Calculated properties

Calculations on H2 adsorbed on W(110), with half a layer of O in threefold hollows (2×1) (1.13 nm² cell) with transition-state theory on r2SCAN+rVV10 (remark: not checked against measurements) yield a lg(A/s⁻¹) for desorption of the undissociated molecule, T = 250 °C of 11.5, a log10 of the rate coefficient for molecular desorption in s⁻¹ at 150 °C of 11.8, a log10 of the rate coefficient for molecular desorption in s⁻¹ at 250 °C of 11.7, a log10 of the rate coefficient for molecular desorption in s⁻¹ at 350 °C of 11.7 and a log10 of the rate coefficient for molecular desorption in s⁻¹ at 450 °C of 11.6.
Calculations on gaseous SiMeBr⁻ (doublet, anion of: bromo(methyl)silicon) with ωB97X-D3(BJ) yield a charge on the Si atom from Hirshfeld population analysis (HPA) of -0.32 e, a Hirshfeld charge on the CH₃ ligand of -0.28 e, a charge on the Br atom from Hirshfeld population analysis (HPA) of -0.40 e, a Hirshfeld atomic spin population of silicon of 0.83, a Hirshfeld spin population ρ_s(CH₃) of 0.10 and a Hirshfeld atomic spin population of bromine of 0.07.
With optB88-vdW//r2SCAN+rVV10, we obtain for the reaction O-H* + Ti(NMe2)4 → O-Ti(NMe2)3* + HNMe2 (Ti(NMe2)4 = tetrakis(dimethylamido)titanium) at a full inhibitor layer of acetic acid (bound by AcOH + OH* → C2H3O2* + H2O; 3.4 per nm²), less one molecule per cell, on OH-terminated amorphous SiO2 (4.1 OH nm⁻²) (cell footprint 1.45 nm²) (remark: not checked against measurements; one patch of a glass that a learned potential made; the separated products may be too high; the slab has a lower form) a ΔE, separated reactants → separated products of -1.18 eV.
Calculations on an O atom (in O2Ru; bonded to Ru, and to 3 Mo of the surface; one of 2 alike) of reacted RuO4 (split into ORu (on Mo) and 3 × O (on Mo)) on clean Mo(110) (adsorbed at an areal density of 0.89/nm²) with r2SCAN on r2SCAN+rVV10 geometries (remark: other products may be lower) yield a Bader charge on O in the ground state of -1.08 e, a Bader charge of O with the core hole (hole charge included) of -0.74 e, a ΔN_Bader of the adsorbate (core-hole state minus ground state, overestimates charge transfer) of 0.75 and a peak-to-peak variation of the initial-state oxygen 1s shift among like atoms of 0.15 eV.